DFT results

PBEsol on HSE06 geometries gives substitutional F on the O site adjacent to substitutional Ti on the Hf site in hafnon (HfSiO4) (charge -1, spin 1, about Cs symmetry, nucleus: O with 1 Si at 1.61 Å, 1 Hf at 2.13 Å and 1 Ti at 2.26 Å, 2.26 Å from the atom with the most spin) a Fermi contact hyperfine coupling a_iso of ¹⁷O of 5.02 MHz, a uniaxial hyperfine constant b of the oxygen-17 nucleus (A∥ = a + 2b) of 0.05 MHz, a ¹⁷O NQCC of -2.68 MHz and a spin-up minus spin-down electron count in the atom's Voronoi cell of 0.030 electrons.

LAK on r²SCAN geometries gives MgZnO2:Zr (Pmc2₁, No. 26) with Zr substituting for 3.12% of the Mg (6.6×10²⁰ cm⁻³) (atomically ordered alloy, neutral dopants on a regular lattice, r2SCAN cell of the dopant-free crystal, SOC off) (remark: not checked against measurements) a mean energy of the second-lowest Zr d level in the conduction band relative to the VBM of 5.64 eV, a lowest energy of the second-lowest Zr d-like level lying in the conduction band, measured from the valence-band maximum of 5.43 eV, a top of the second-lowest Zr d level in the conduction band above the valence band edge of 6.35 eV, a fractional occupation of the second-lowest Zr d level in the CB of 0.0 % and a percentage of the second-lowest Zr d level in the conduction band residing on the Zr atom of 40 %.

HISS gives C on N's site with added H near the interface of SiO2 on the polar faces of GaN (Ga-face GaN(0001)/SiO2, interface no. 1, 3.9 Å on the GaN side) (remark: one site in one model; not checked against measurements) an energy change upon passivation, with atoms supplied by or released as H2 molecules and the Fermi energy at the center of the GaN bandgap (negative when exothermic) of -0.35 eV.

HSE06 (partly with r²SCAN force constants) + T-matrix and Boltzmann transport predicts that As in an interstitial position in 4H-SiC [P6_3mc, hexagonal] (neutral defect in 4H, 1 unpaired electron, concentration 1×10^20 /cm³, isotropic average) (remark: the same calculation in r2SCAN missed its lab check; leaves out scattering by the defect's spin or reorientation; from a small supercell, whose images affect the defect strongly) has a reduction in lattice thermal conductivity at room temperature of 69 % and an excess thermal resistivity at room temperature of 4.8 m K/kW.

RPBE on r²SCAN geometries predicts that K diffusion via vacancies in Ta2C [P-3m1, trigonal] (Ta-substitutional, in a pair with V_Ta, rich limits at Δμi = 0 or zero vacancy formation energy, whichever is reached first, without other compounds) (remark: the same calculation in r2SCAN missed its lab check; diffusion in real samples may be far faster) has an activation energy of diffusion with equilibrium vacancies, Ta-rich of 7.10 eV and an activation energy of diffusion with equilibrium vacancies, C-rich of 6.11 eV.

DFT-PBEsol predicts that randomly distributed Rh_Cu substitutional defects in CuAl2 [I4/mcm, tetragonal] (concentration 9% on the copper sublattice, 2.9 per 100 sites overall) has a mass density of 4.60 g/cm^3 and a (V − V_perfect)/V_perfect at equal number of lattice sites (uncertainty ≥ 0.5 pp) of 0.4 %.

LAK on r²SCAN geometries gives an O atom (bonded to 1 In and 3 Zn; 2.63 Å from the defect) at an O vacancy (charge 0; the missing O was bonded to 2 In and 2 Zn; nearest metals Zn at 1.5 Å, Zn at 1.6 Å, In at 2.3 Å, In at 2.6 Å and Zn at 2.9 Å) in amorphous In-Zn oxide (In:Zn = 1:2) (remark: such values missed their lab check; a learned potential made the glass) a C_Q(¹⁷O) of 2.92 MHz.

LDA on r²SCAN+rVV10 geometries predicts that a cubic GaN (100) slab model (rock salt, Fm-3m, 8 cation layers, no substrate) (2×2 slab model with a 36 Å² cross section, 3 H2O added to each of its two faces) (remark: not checked against measurements; it may have no barrier to the lower form; only metastable) has a ΔE vs. bulk WZ (P63mc) + free H2O at 0 K of 673.4 meV per cation.

rev-vdW-DF2 gives adsorbed NiCl2 on the silicon-terminated (111) surface of NiSi2 already bearing 3.5 N(CH3)2 per square nanometer (slab cell with a surface area of 1.15 nm²) (remark: it may split as it lands) a shortest Ni-Si distance (adsorbate Ni, surface Si) of 2.31 angstrom, a shortest Ni(adsorbate)–Ni(surface) bond length of 2.43 angstrom, a shortest Cl-Si distance (adsorbate Cl, surface Si) of 2.18 angstrom and a longest Ni-Cl bond length in the adsorbate of 2.54 angstrom.

hybrid DFT (HSE06) gives substitutional Si on the B site adjacent to a vacancy on the B sublattice in c-BN (charge 0, spin 1, about Cs symmetry, nucleus: B with 4 N at 1.52 to 1.59 Å, 3.06 Å from the atom with the most spin, mean of 2 alike) (remark: in a test radical the isotropic part was over 25% off the all-electron value) a principal ¹¹B hyperfine coupling constant of smallest magnitude of -3.48 MHz, a middle ¹¹B hyperfine tensor eigenvalue (ordered by magnitude) of -6.85 MHz, a largest-magnitude principal value of the ¹¹B hyperfine tensor of -7.71 MHz and a core-polarization correction to the ¹¹B Fermi-contact hyperfine coupling of 0.47 MHz.

hybrid DFT (HSE06) gives substitutional Ge on the La site adjacent to substitutional Y on the La site in A-La2O3 (charge 0, spin 1/2, about Cs symmetry, nucleus: O with 1 Ge at 1.92 Å, 2 La at 2.47 Å and 1 Y at 2.51 Å, 1.92 Å from the atom with the most spin) (remark: this charge is never the stable one) a Fermi contact hyperfine coupling a_iso of ¹⁷O of -100 MHz, a uniaxial hyperfine constant b of the oxygen-17 nucleus (A∥ = a + 2b) of -20.9 MHz, a ¹⁷O NQCC of -4.59 MHz, a quadrupole asymmetry parameter of 0.01, a spin-up minus spin-down electron count in the atom's Voronoi cell of 0.140 electrons and a s contribution to the site's PAW-sphere spin magnetisation of 0.012 electrons.

r²SCAN molecular dynamics gives the recoil ejection of OH from the surface of rearranged form of amorphous HfO2 with F, then modified (added HF: 3.3 per nm²) (kick along the outward normal to the group OH as a whole, which has 3 O-Hf bonds to the surface and whose O lies 3.07 Å below the highest atom, 1.19 nm² cell at 0 K, one trajectory after a recoil of 8.114 eV) (remark: a learned potential made the glass) a maximum attractive force on the departing OH of 4.25 eV/Å, an OH rise at max. force of 1.07 angstrom, an angle between the OH velocity and the surface normal at the moment of escape of 38 deg, a lateral kinetic energy of OH as it clears the surface of 0.26 eV, a kinetic energy of the OH group about its centre of mass as it comes free of 0.16 eV and a slab KE as the OH fragment clears the surface of 0.34 eV.

HSE06 on r²SCAN geometries gives a Zn atom (neighbours O at 1.97 and 2.02 Å; H at 1.67 Å; nearest metal Ga at 2.70 Å; 1.67 Å from the defect) at an O vacancy with one H 2.5 Å away (charge -1; as H on metal; the missing O was bonded to 1 Ga and 3 Zn; the metals nearest to the vacant site are Ga at 1.6 Å, Zn at 1.6 Å, Zn at 1.7 Å, Zn at 2.5 Å and Ga at 3.2 Å) in amorphous Ga-Zn oxide (Ga:Zn = 1:5) (remark: such values missed their lab check; a learned potential made the glass; metals trap two of the electrons, and in HSE06 such forms are almost never as stable as charge +1) a C_Q(⁶⁷Zn) of 13.2 MHz and a η (EFG) of 0.73.

DFT (r2SCAN) predicts that Pd hopping between interstitial positions in MoN [Pnma, orthorhombic] (axes b < c < a) has a net Bader charge of the Pd atom in the transition state of 0.01 e, a m_Pd at the TS of 0 μ_B, a relaxation volume at the saddle point of 24.1 Å^3, a d_min(Pd-N) at the TS of 1.86 angstrom and a d_min(Pd-Mo) at the TS of 2.23 angstrom.

HISS predicts that an O dangling bond (backed by one Si) near the interface of amorphous SiO2 on monolayer MoS2 (1.6 Å into the amorphous SiO2 from interface 1, total charge 0, reaction: O-H + H′2 → O-H′ + HH′) (remark: one path at one site in one model; the same calculation in HSE06 missed its lab check) has an activation energy of the forward reaction of 2.32 eV, an Ea,rev of 2.31 eV and a total-energy change from initial to final state of 0.00 eV.

r²SCAN+rVV10 predicts that a shorted capacitor of polar (Pca21) Hf0.5Zr0.5O2 (001) between Mo(110) electrodes (8 cation planes thick, ordered alloy, bcc Mo strained to fit the film, abrupt single-domain model, polarization counted from cubic fluorite, with Sc in place of all the outermost cations and 1/2 O removed for each outermost cation at its top interface, polarized away from the top interface) (remark: not checked against measurements) has a ratio of the out-of-plane polarization in the middle of the film to that of the bulk of 81 %.

DD-RSH-CAM gives substitutional Mn on the Pb site in tetragonal PbTiO3 [P4mm, tetragonal] (remark: less sure for a partly filled d or f shell; a less sure level; this method missed its lab check) a (+/0) thermodynamic transition level above the valence band edge of 1.32 eV, a (+/0) thermodynamic transition level below the conduction band edge of 2.54 eV, a (0/−) thermodynamic transition level above the valence band edge of 2.98 eV and a (0/−) thermodynamic transition level below the conduction band edge of 0.88 eV.

r²SCAN on HSE06 geometries predicts that Mo on Al's site in alpha-Al2O3 [R-3c] (charge 0, spin 3/2, about C3 symmetry) has a spin population summed over all Al atoms of 0.06 electrons, a spin population summed over all Mo atoms of 2.35 electrons and a spin population summed over all O atoms of 0.58 electrons.

rev-vdW-DF2 + harmonic transition-state theory predicts that inward diffusion of N at the Si-terminated C49-TiSi2(021) surface (axes a < c < b, the most weakly bound atom of an adsorbed layer of 4.9 N atoms/nm² (4 per cell), with the others left on the surface, from its most stable site up to 2.37 Å deep to that 2.37 to 4.73 Å deep) (remark: not checked against measurements; the real surface would probably be partly covered by its own adatoms) has a decimal logarithm of the rate constant k in reciprocal seconds at 200 °C of -15.4, a decimal logarithm of the rate constant k in reciprocal seconds at 300 °C of -10.4 and a decimal logarithm of the rate constant k in reciprocal seconds at 400 °C of -7.0.

r²SCAN-D4/SMD//B3LYP-D4 predicts that aqueous Si–H bond cleavage in SiF3-H by H2O with the assistance of NH3 (3 extra explicit H2O, [etchant] = 1 M, associative pathway) (remark: this method missed its lab check; no saddle was found, so a constrained structure stands in for it; in ωB97M-V/SMD it lies below a neighboring minimum, so is no barrier from that side) has a ΔG(separated reactants → TS1) for Si-O formation with 2 H transfers at 25 °C of 29.3 kJ/mol.

DD-r²SCAN predicts that substitutional Ca on the Zr site adjacent to substitutional Cl on the O site in m-ZrO2 (ground-state configuration in each charge state) (remark: the supercell may bias an open shell's anisotropy; unreliable, as a carrier is only weakly bound; not checked against measurements) has a minimum eigenvalue of the elastic dipole tensor P(q = -2), electron chemical potential at the VBM (positive for a defect that expands the host) of 7.6 eV, a P2 (principal elastic dipole components ordered P1 ≤ P2 ≤ P3, positive = expansive), q = -2, EF = E_VBM of 21.3 eV and an elastic dipole tensor, max. principal value (q = -2, EF at VBM, > 0 for expansion) of 31.1 eV.

rev-vdW-DF2 predicts that dissociation of adsorbed AlHF2 into AlF2* and H* on Al-terminated Ni2Al3(10-11) (remark: this method puts whole depositions too far uphill) has a reaction energy for separately adsorbed reactants and products of 0.30 eV.

optB88-vdW//rev-vdW-DF2 gives the reaction SiH2I2* → SiH2I* + I* on Si-terminated PtSi(011) (axes b < a < c) precovered with 4.4 PF3 per nm² (slab cell with a surface area of 1.58 nm²) (remark: the same calculation in rev-vdW-DF2 missed its lab check on clean surfaces' barriers; the layer has a lower arrangement that the search missed; the surface itself rearranges; the layer rearranges into a higher form than its reference, and a lower one may exist; the search may have missed a lower arrangement of the layer) an activation energy (Ea) relative to the adsorbed reactant state of 0.61 eV.

r²SCAN+rVV10 with HSE06 band edges gives O in an interstitial position in α-Bi2Te3 (under the most favourable growth conditions for the dopant, Δμ_O = -1.87 eV relative to the elemental phase) (remark: a lower state may be missing; not checked against measurements) a formation energy (charge 0, Fermi level at VBM) of 1.37 eV, a formation energy (charge -1, Fermi level at VBM) of 2.35 eV, a formation energy (charge -2, Fermi level at VBM) of 2.37 eV and a defect formation enthalpy with the Fermi energy at midgap of 1.37 eV.

PBEsol ΔSCF on r²SCAN+rVV10 geometries gives an F atom (bonded to Si of the surface) of reacted SF4 (split into F3S (on Ge) and F (on Si)) on H-terminated Si0.5Ge0.5(100)-(2×1) (one H per dimer atom) (surface concentration Γ = 0.82 nm⁻²) (remark: not checked against measurements; one random arrangement of the alloy; other products may be lower) a F 1s BE shift from the 4-atom average of F bonded to S in gas-phase SF4 of -3.71 eV.

DFT (LDA) predicts that In/Ta-substituted CaTiO3 in the perovskite structure (1 Ti-site In and 1 Ti-site Ta per 8 f.u.) (stress-free P1 cell, most stable ordering found, pseudocubic frame with a ≤ b ≤ c, single-domain state at 0 K, strain held fixed) (remark: the same calculation in r2SCAN+rVV10 missed its lab check; the cell is polar, so this may be a frozen ferroelectric's response; r2SCAN+rVV10 overestimates undoped CaTiO3's permittivity) has a Tr(ε_static)/3 of 138, a static relative permittivity along the a axis of 138, a static permittivity εb of 184 and a static εr along c of 91.4.

TASK on r²SCAN+rVV10 geometries predicts that an orthorhombic (Pca2_1) HfO2(111) ferroelectric capacitor with Ru(0001) electrodes at zero bias (6 cation planes thick, hcp Ru strained to fit the film, abrupt single-domain model, polarization counted from cubic fluorite, with 1/2 H added for each outermost cation at its top interface, polarized away from the top interface) (remark: not checked against measurements) has an electric field across the film thickness (negative when opposing the polarisation) of 0.2 MV/cm.

DFT (r2SCAN) predicts that an O atom (bonded to 1 Ga and 2 Zn; 3.98 Å from the defect) at interstitial H (charge +1; as a hydroxyl; nearest metals Zn at 2.4 Å, Ga at 2.4 Å, Zn at 2.5 Å, Zn at 2.7 Å and Ga at 2.9 Å) in amorphous Ga-Zn oxide (Ga:Zn = 1:2) (remark: not checked against measurements; a learned potential made the glass; without the cell's charged background, about 0.2 eV higher per unit of positive charge; with the core hole its sign may differ) has an O 1s BE shift (initial state only) vs. mean O BE of the defect-free film of 0.01 eV and an O 1s binding energy shift in the initial-state approximation, relative to the same atom without the defect of -0.09 eV.

DFT-PBEsol gives the band of the symmetric Ru-Si stretch of Si bonded to three Ru (one mode per cell) at the reacting site after the step SiH2Cl* → SiH2* + Cl* (earlier: SiH2Cl2 dissociates at its bond to Cl) on bare Ru(0001) (1.0 nm² cell) (remark: not checked against measurements; two H had left the Si atom beforehand, which the equation doesn't show; the product may have lower forms) an out-of-plane IR intensity per cell of 0.1 km/mol.

rev-vdW-DF2 gives TiF4 adsorbed on Al-terminated Al3Ti(110) precovered with 15.0 F per nm² (1.4 nm² cell) (remark: this method missed its lab check on clean surfaces; the surface itself rearranges; an adsorbed state may be short-lived; the layer has a lower arrangement that the search missed; may include a further rebuilding of the surface) an adsorption energy E_ads (negative = bound) of -0.32 eV.

r²SCAN molecular dynamics predicts that one impact of a neutral 25 eV Ar atom on monolayer of WS2 (incident along the normal, on a line that passes 0.49 Å from S at the top and 1.42 Å from W 1.6 Å below the top, slab at 0 K, depths below the host's highest atom, negative above it) (remark: one trajectory, not a mean) has a projectile kinetic energy Ek at time 1.2 fs of 25.01 eV, a projectile kinetic energy Ek at time 7.1 fs of 24.89 eV, a projectile kinetic energy Ek at time 13.1 fs of 23.79 eV, a projectile kinetic energy Ek at time 19.4 fs of 18.27 eV, a projectile kinetic energy Ek at time 25.6 fs of 8.34 eV and a projectile kinetic energy Ek at time 29.6 fs of 4.30 eV.

ωB97M-V/C-PCM//B3LYP-D4 predicts that H2PO4⁻-mediated Ta–O bond scission in the Ta2O5 model cluster TaO(OH)2-OTaO(OH)2 in water (extra explicit waters: 3, etchant: 1 M, path: new group binds to the metal first) (remark: this method missed its lab check; the change with temperature is unreliable; the metal has fewer neighbors than in many solids, so may react far more easily than its film; the metal may hold too few waters; ωB97M-V's barriers on metals are below measured ones; forms with a further bridge, which can be much lower, were left out) has a log10 of the Eyring rate constant per bond (s⁻¹) at 80 °C and 1 M etchant of 1.4 and a log10 of the Eyring rate constant per bond (s⁻¹) at 160 °C and 1 M etchant of 3.4.